PBEsol run on Bi2InSbTe6, substitutional sulfur on the tellurium site (S_Te) (site 2 of 6) in a sheet, substitution level 1/12 (remark: doubtful) finished: electron affinity = 4.76 eV
LDA run on rhombohedral SnSi3Ge4 (R3m), substitutional arsenic on the germanium site (As_Ge) (site 2 of 4), doped with 25% arsenic finished: cell parameter a = 4.064 Å, lattice parameter c = 38.20 Å, average of the 4 shortest interatomic distances from the doping site = 2.471 Å, relative change in volume per atom = 1.345 %